Substitutional antimony on the niobium site in 2H-niobium disulfide (space group P6$_3$/mmc, #194) (1 of 8 replaced) was studied in r²SCAN+D3(BJ), where its ΔE$_{sub}$ equals 4.54 eV.